compound & space group & case & expt. & theory & remark & result \\
\hline
Zr2CO & R-3m & - & - & PBEsol & - & average DOS within approximately ±0.2 eV of the Fermi level 0.298 states/eV per atom; avg. Fermi velocity vF 6.849 10⁵ m/s \\
cadmium germanium nitride & R3m & using the CdSiN2 cell parameters & - & PBE & doubtful & average DOS within approximately ±0.2 eV of the Fermi level 0.080 states/eV per atom \\
Ba-122 (Ba122) & - & - & ordered moment = 0.87 μB (for Fe) & r2SCAN & - & average DOS within approximately ±0.2 eV of the Fermi level 0.484 states/eV per atom; largest on-site spin moment 2.425 Bohr magnetons \\
LiCo4PBi2 & P4/mmm & - & - & PBE & - & average DOS within approximately ±0.2 eV of the Fermi level 1.090 states/eV per atom \\
TlInAs2 & P4/mmm & - & - & r2SCAN & - & average DOS within approximately ±0.2 eV of the Fermi level 0.383 states/eV per atom; avg. Fermi velocity vF 8.093 10⁵ m/s \\
NbTa3P4 & Pm & +2.4% uniaxial strain along [100] & - & PW91 & - & average DOS within approximately ±0.2 eV of the Fermi level 0.442 states/eV per atom \\
ordered Ta0.5Nb0.5C & R-3m & - & - & PBE & - & average DOS within approximately ±0.2 eV of the Fermi level 0.341 states/eV per atom; avg. Fermi velocity vF 7.489 10⁵ m/s \\
VTi4CN4 & R3m & +0.75% (0001) biaxial strain & - & LDA & - & average DOS within approximately ±0.2 eV of the Fermi level 0.438 states/eV per atom; strain energy per atom 1.946 meV per atom; mean in-plane stress σ∥ (positive = tensile) 4.506 GPa \\